Crystal & Space group & Case & Functional & Remark & Result \\
\hline
SnPtS4 & P2/m & sheet, 2 layers & rev-vdW-DF2 & - & energy of cleavage 0.39 J/m^2 \\
NiPtRu$_2$ & Pmmm, No. 47 & (110) surface plane, d$_{slab}$ = 4.3 Å & MACE-MPA-0 (machine-learned potential) & - & specific surface energy 1.83 J/m^2 \\
Ni3PdGeSi3 & Pm & - & PBEsol & - & V/N 12.8 Å³/atom \\
ZrRuP & Pnma & - & r²SCAN & - & D(E) averaged from about 0.4 eV below to about 0.4 eV above E$_F$ 0.510 states/eV per atom \\
Bi2FeAlO6 & R3 & Sn substituting for Bi (site 2 of 2), 1 in 8 & PBEsol & not the ground state & total magnetization of the cell 19 Bohr magnetons; maximum site-projected spin moment 3.920 Bohr magnetons \\
BaSi & Cmcm, No. 63 & (100) surface plane, d$_{slab}$ = 7.4 Å & PBEsol & - & D(E) averaged from about 0.2 eV below to about 0.2 eV above E$_F$ 0.830 states/eV per atom \\
Ag3IBr2 & P-3m1 & neutral I vacancy, 24-atom cell, from the pure elements & MACE-MPA-0 (machine-learned potential) & - & ΔE$_f$ 1.43 eV \\
L10 FePd & P4/mmm, No. 123 & (110) surface plane, d$_{slab}$ = 5.7 Å & BLYP & doubtful: it includes the strain energy of another functional's geometry & specific surface energy 1.33 J/m^2 \\